Calculated properties

formula; symmetry; functional; electric field gradient Vzz at K [×10²¹ V/m²]; K quadrupolar asymmetry parameter ηQ; magnitude of CQ(K) [MHz]; highest-frequency K NQR line [MHz]; electric field gradient Vzz at At [×10²¹ V/m²]; At quadrupolar asymmetry parameter ηQ
AtClK2; No. 166; r²SCAN+rVV10; 0.156; 0.00; 0.228; 0.114; 16.1; 0.00